DFT results

Formula, Space group, System, Functional, Remark, Surface formation energy [J/m2], lab value
CaIrO3-type aluminum(III) oxide(1 1 1) slab, "Cmcm, orthorhombic", -, r2SCAN meta-GGA, perhaps lowered by a distortion, 0.8, Al2O3 (phase not stated): mean surface energy 0.905 J/m² (polycrystal)
YMnCu4, F-43m, (311) surface, r2SCAN meta-GGA, -, 1.5, -